{"compound": "CaFe4Si6", "space_group": "I-42m", "method": "DFT (r2SCAN)", "electron effective mass [electron masses]": 2.10}
{"compound": "BaAgGaF6", "space_group": "P312", "method": "r2SCAN shifted to the HSE06 gap", "refractive index at long wavelengths": 1.48, "electronic permittivity": 2.19, "refractive index at 589 nm": 1.49, "birefringence at long wavelengths": 0.006, "birefringence at 589 nm": 0.007, "Abbe number": 78}
{"compound": "Cu2CdSnTe3S", "space_group": "Cm", "method": "r2SCAN+rVV10", "electrons per atom (filled shells, Cu 3d)": 9.8, "band centre from the valence band top (filled shells, Cu 3d) [eV]": -2.25, "electrons per atom (filled shells, Cd 4d)": 10, "band centre from the valence band top (filled shells, Cd 4d) [eV]": -9.10, "electrons per atom (filled shells, Sn 5s)": 1.4, "band centre from the valence band top (filled shells, Sn 5s) [eV]": -8.42}
{"compound": "Y6C3Se2", "space_group": "C2/m", "method": "DFT (r2SCAN)", "plasma frequency [eV]": 2.12, "rms Fermi velocity [×10⁵ m/s]": 3.21, "resistivity times mean free path [×10⁻¹⁶ Ω m²]": 39.2, "lowest plasma frequency [eV]": 1.84, "highest plasma frequency [eV]": 2.40, "resistivity times mean free path along best axis [×10⁻¹⁶ Ω m²]": 31.3}